Computed values

Crystal; Space group; Theory; Result
Ba6Te3Se2S; C2/m; r²SCAN+rVV10; "electron mass parallel to the b-axis 0.40 m_0; effective electron mass at 27° to the ab-plane normal 0.41 m_0; electron m* at 5° relative to [10−1] 0.42 m_0"
NiMgY2O6; P2_1/c; r²SCAN+U; splitting of the top two valence bands 0.01 eV
Ag3SiF8; C222; r2SCAN; average volume per atom 16.3 A^3/atom
RhCdTeO6; P-31c; r2SCAN; "electron effective mass in the ab plane 4.8 m_0; conduction-band effective mass along c 13 m_0"
Fr3Sb2Cl9; P-3m1; r²SCAN+rVV10; "5s orbital population per Sb atom (occupied states) 1.9; Sb 5s-band center vs. VBM (occupied states) -7.74 eV; 5p orbital population per Sb atom (occupied states) 2.0; 3p orbital population per Cl atom (occupied states) 5.5; Cl 3p-band center vs. VBM (occupied states) -2.92 eV"
SnTi5; Cmmm; r2SCAN; "shear modulus 59.1 GPa; elastic modulus 151 GPa; ν 0.27; volumetric mass density 5.52 g/cm^3; incompressibility K 112 GPa; universal anisotropy factor AU 1.9"
C6H4BrNO2Pb; C2/c; r²SCAN+rVV10; "average Bader volume per N atom 13.7 Å3; average Bader volume per H atom 5.9 Å3; average Bader volume per Pb atom 25.8 Å3; average Bader volume per C atom 9.1 Å3; average Bader volume per O atom 16.3 Å3; average Bader volume per Br atom 40.2 Å3"
Zr6Ba2BCl17; I4/m; r2SCAN; r2SCAN-calculated gap in the absence of spin-orbit effects 1.27 eV
MgAg6Ga; P-1; r2SCAN; "lightness (L*) 92; a* value 2; CIELAB b* (+ yellow, − blue) 5; chroma in the CIE L*a*b* colour space 5"
Zn2Ca3P4; C2/m; r2SCAN; average volume per atom 20.3 A^3/atom
TiAg2K2Te4; C222; r²SCAN+rVV10; "effective mass of holes in the b direction 0.41 m_0; mh* (∥ c) 0.90 m_0; hole effective mass along a 0.97 m_0"
UOBr; R-3m; r²SCAN+rVV10; heat of formation -2.69 eV/atom
NiFr2F5; P4/mmm; r²SCAN+U; largest spin magnetic moment in an atom-centered sphere 0.92 μ_B
YHoO2Te; P2_1/m; r2SCAN; average volume per atom 20.1 A^3/atom
NpLa2Rb3S6; C2/m; r²SCAN+rVV10; "hole effective mass along a 18 m_0; effective mass of holes in the b direction 23 m_0"
SnIn2SbTe4; P2/m; r²SCAN+rVV10; "Te 5s partial density of states at the Fermi level per eV per Te atom 0.026; Te 5p partial density of states at the Fermi level per eV per Te atom 0.27"
AgLaCa; P-62m; r2SCAN; heat of formation -0.13 eV/atom
GdRbSiSe4; P2_1; r²SCAN+rVV10; "magnitude of CQ(Gd) 219 MHz; highest NQR transition frequency for Gd 119 MHz; electric field gradient (EFG) Vzz at silicon nuclei -0.82 ×10²¹ V/m²; (Vxx − Vyy)/Vzz at the Si site 0.64"
MgW2O6; Pmn21; r²SCAN+U; "shear modulus 81.9 GPa; elastic modulus 206 GPa; ν 0.26; volumetric mass density 7.78 g/cm^3; incompressibility K 140 GPa; universal anisotropy factor AU 1.0"
Al3Au7; P6_3mc; r2SCAN; product of resistivity and electron mean free path along the least favourable axis 21.8 ×10⁻¹⁶ Ω m²
Hf2Ce2O5Se2; I4/mmm; r2SCAN; "abs(m_spin) on Ce (SOC) 0.95 μ_B; total spin magnetic moment with spin-orbit coupling 1.98 μB per formula unit"
La5CoSb2; Pbam; r²SCAN+rVV10; "real part of the relative permittivity at 633 nm 4.8; imaginary part of the dielectric function at 633 nm 15"
Sn2TiSc3N2; P3m1; r2SCAN; bulk elastic modulus 126 GPa
C6H18CoHgN4S5Sb2; P-1; r²SCAN+rVV10; "2p orbital population per C atom (occupied states) 2.9; C 2p-band center vs. VBM (occupied states) -6.33 eV; 3p orbital population per S atom (occupied states) 4.8; S 3p-band center vs. VBM (occupied states) -2.16 eV"
AuCu4La; F-43m; r2SCAN; "La 5d partial density of states at the Fermi level per eV per La atom 0.71; La 4f partial density of states at the Fermi level per eV per La atom 0.082; Cu 3d partial density of states at the Fermi level per eV per Cu atom 0.12; Au 5d partial density of states at the Fermi level per eV per Au atom 0.039"
Zn4Au8Sr; I4/mmm; r2SCAN; "5d orbital population per Au atom (occupied states) 9.8; EF-referenced center of mass of the occupied Au 5d partial DOS -4.70 eV; 3d orbital population per Zn atom (occupied states) 10; EF-referenced center of mass of the occupied Zn 3d partial DOS -7.83 eV"
PdYSi; Pmmn; r2SCAN; "average Bader volume per Y atom 14.8 Å3; average Bader volume per Pd atom 22.1 Å3; average Bader volume per Si atom 19.3 Å3"
GaPd7As2Te2; I4/mmm; r2SCAN; average volume per atom 18.8 A^3/atom
FeNi2O4; Fd-3m; r²SCAN+U; "ε2 at 0.5 eV excluding the intraband (Drude) term 19; ε2 at 0.75 eV excluding the intraband (Drude) term 15; ε2 at 1 eV excluding the intraband (Drude) term 3.7; ε2 at 1.25 eV excluding the intraband (Drude) term 0.93; ε2 at 1.5 eV excluding the intraband (Drude) term 0.17; ε2 at 2 eV excluding the intraband (Drude) term 2.0"
In4Pt2LaSr; Amm2; r2SCAN; "mean Bader charge on strontium atoms 1.36 e; mean Bader charge on lanthanum atoms 1.50 e; mean Bader charge on platinum atoms -1.55 e; mean Bader charge on indium atoms 0.06 e"
K3Rb3Te4Se2; P-62m; r²SCAN+rVV10; average volume per atom 41.4 A^3/atom
Pr6N3S4Cl; Pnma; r2SCAN; "3p orbital population per Cl atom (occupied states) 5.4; Cl 3p-band center vs. VBM (occupied states) -5.08 eV"